| Compound | Space group | System | Method | Remark | Surface formation energy [J/m²] |
|---|---|---|---|---|---|
| ordered Ba0.5Sr1.5Zn | P4mm | (110) facet, 5.5 Å thick film | r²SCAN+SOC | doubtful: it includes the strain energy of another functional's geometry | 0.45 |
| ordered Mg0.25Zn0.75Se0.25Te0.75 | Cm | (010) facet, 6.4 Å thick film | r2SCAN | - | 0.30 |
| Bi2Ge2O7 | C2/m | (110) facet, 11.3 Å thick film | r2SCAN | - | 0.49 |
| Cs2TeCl4Br2 | I4/mmm | (101) facet, 12.2 Å thick film | PBEsol | - | 0.06 |
| Sc3NiGa3Ge2 | P-62m | (10-10) surface, 17.2 Å film | r2SCAN | - | 1.02 |
| AuPd2Fe | P4/mmm | (110) facet, 3.9 Å thick film | rMS-RPBEl | doubtful: it includes the strain energy of another functional's geometry | 1.53 |
| YVGe | P4/nmm | (001) surface, 7.6 Å film | PBEsol | - | 0.95 |
| Zn3FeSc4 | P4/mmm | (110) facet, 6.8 Å thick film | r2SCAN | doubtful | 1.38 |
| AuScY2 | Imm2 | (010) facet, 7.6 Å thick film | LDA | doubtful: it includes the strain energy of another functional's geometry | 1.14 |
| Co2ZrMg | Fm-3m | (110) facet, 6.5 Å thick film | LDA | doubtful: it includes the strain energy of another functional's geometry | 2.06 |
| Ni4Pt4CoFe | P4mm | (110) facet, 5.6 Å thick film | r2SCAN | - | 2.26 |
| ordered AgCl0.5Br0.5 | I-42d | (110) facet, 4.2 Å thick film | HSEsol | doubtful: it includes the strain energy of another functional's geometry | 0.13 |
| RuTa2N3 | P-62m | (10-10) facet, 17.7 Å thick film | r²SCAN+SOC | - | 3.21 |
| AcCsS2 | R-3m | (11-20) facet, 11.1 Å thick film | r²SCAN+rVV10 | - | 0.74 |
| TaSn2 | I4/mcm | (101) surface, 10.8 Å film | PBEsol | - | 1.26 |
| W2VGeSi5 | I4mm | (110) facet, 9.0 Å thick film | r²SCAN+SOC | doubtful: it includes the strain energy of another functional's geometry | 2.23 |
| VMo | Fd-3m | (311) surface, 11.0 Å film | LDA | doubtful: it includes the strain energy of another functional's geometry | 3.52 |
| rhombohedral polonium | - | (10-10) facet, 8.2 Å thick film | PET-MAD-S 1.6 (machine-learned potential) | - | 0.17 |
| Ag5Pt6 | C2/m | (100) facet, 22.1 Å thick film | EAM (force field) | - | 1.99 |
| ordered Cd0.4Zn0.6S0.4Se0.6 | Imm2 | (100) facet, 8.0 Å thick film | HSE06 | - | 0.34 |
| NiCs2H4 | I4/mmm | (100) facet, 12.2 Å thick film | HSE06 | - | 0.19 |
| CoLaSr | Cmcm | (001) facet, 7.9 Å thick film | r2SCAN | - | 0.55 |
| NaRb2P | P63/mmc | (10-10) facet, 9.1 Å thick film | r2SCAN | - | 0.37 |
| Ta4SnC2P | P-6m2 | (11-20) surface, 4.9 Å film | r2SCAN | - | 2.30 |